Computed values

RbSrCO3F in P-6m2 | r2SCAN | formation energy per atom -2.62 eV atom⁻¹
HfTiSe4 in Pmn21 | r2SCAN | formation energy per atom -1.24 eV atom⁻¹
Ga4Al2N5Sb in P3m1 | PBEsol | formation energy per atom -0.53 eV atom⁻¹
GaAl2BAs4 in R3m | r²SCAN+SOC | formation energy per atom -0.30 eV atom⁻¹
MoCoRh5Ga in Pmmm | LDA (remark: doubtful: it includes the strain energy of another functional's geometry) | formation energy per atom -0.27 eV atom⁻¹
chalcopyrite MgGeAs2 | PBEsol+D3(BJ) | formation energy per atom -0.18 eV atom⁻¹
Zr2CuGe in P4/mmm | LDA | formation energy per atom -0.45 eV atom⁻¹
Pb2CdS2Se in P3m1 | r²SCAN+SOC | formation energy per atom -0.60 eV atom⁻¹
Ge2AlTaO6 in Pmm2 | PBEsol | formation energy per atom -2.12 eV atom⁻¹
Pb3TeO4I2 in Amm2 | r²SCAN+rVV10 | formation energy per atom -1.27 eV atom⁻¹
HfTiAu2 in P4mm | PBEsol | formation energy per atom -0.52 eV atom⁻¹
HfMo2C3 in P-3m1 | LAK | formation energy per atom -0.26 eV atom⁻¹
Sb2Se2ICl in C2/m | rVV10 | formation energy per atom -0.55 eV atom⁻¹
Cs6Ag3AuI2 in I4mm | SCAN (remark: doubtful: it includes the strain energy of another functional's geometry) | formation energy per atom -0.65 eV atom⁻¹
MgSiP2O8 in C2/m | WC (remark: doubtful: it includes the strain energy of another functional's geometry) | formation energy per atom -2.43 eV atom⁻¹
WTiAl10 in P312 | SG4 | formation energy per atom -0.17 eV atom⁻¹
BaAu2SiSe4 in I222 | SCAN (remark: doubtful: it includes the strain energy of another functional's geometry) | formation energy per atom -0.85 eV atom⁻¹
TiTaNb2 in Pmmm | r²SCAN+SOC | formation energy per atom 0.04 eV atom⁻¹
Cd2GeO4 in I-42m | r2SCAN | formation energy per atom -1.50 eV atom⁻¹
MoW5Ru2C2N2 in C2 | r2SCAN | formation energy per atom 0.00 eV atom⁻¹
Sc3Cu2Zn3 in P-62m | PBEsol | formation energy per atom -0.28 eV atom⁻¹
GaAlP2 in P2/m | LDA (remark: doubtful: it includes the strain energy of another functional's geometry) | formation energy per atom -0.30 eV atom⁻¹
Pb2Ti3O8 in C2/m | LDA (remark: doubtful: it includes the strain energy of another functional's geometry) | formation energy per atom -2.75 eV atom⁻¹
YSbV2O8 in P2 | HSE06 | formation energy per atom -2.43 eV atom⁻¹